DFT results

TiTa5W6 in Immm
functional: r2SCAN
R at λ = 450 nm: 48 %
R at λ = 550 nm: 46 %
R at λ = 633 nm: 51 %
R at λ = 650 nm: 53 %

CrIr5P in P4/mmm, no. 123
functional: r2SCAN
R at λ = 450 nm: 58 %
R at λ = 550 nm: 56 %
R at λ = 633 nm: 63 %
R at λ = 650 nm: 64 %

InTi2 in I4/mmm, no. 139
functional: r2SCAN
R at λ = 450 nm: 50 %
R at λ = 550 nm: 50 %
R at λ = 633 nm: 51 %
R at λ = 650 nm: 51 %

Au11CaGa in C2/m, no. 12
functional: r2SCAN
R at λ = 450 nm: 49 %
R at λ = 550 nm: 65 %
R at λ = 633 nm: 72 %
R at λ = 650 nm: 72 %

Ir2MoTa in I4/mmm, no. 139
functional: r2SCAN
R at λ = 450 nm: 58 %
R at λ = 550 nm: 58 %
R at λ = 633 nm: 55 %
R at λ = 650 nm: 54 %

Ga4InPd in I4/mcm, no. 140
functional: r2SCAN
R at λ = 450 nm: 73 %
R at λ = 550 nm: 71 %
R at λ = 633 nm: 73 %
R at λ = 650 nm: 73 %

ZrTa2AlC2 in P63/mmc
functional: r2SCAN
R at λ = 450 nm: 47 %
R at λ = 550 nm: 49 %
R at λ = 633 nm: 51 %
R at λ = 650 nm: 53 %

Ca2Cu3Ge4Ir in P-4m2, no. 115
functional: r2SCAN
R at λ = 450 nm: 39 %
R at λ = 550 nm: 58 %
R at λ = 633 nm: 70 %
R at λ = 650 nm: 71 %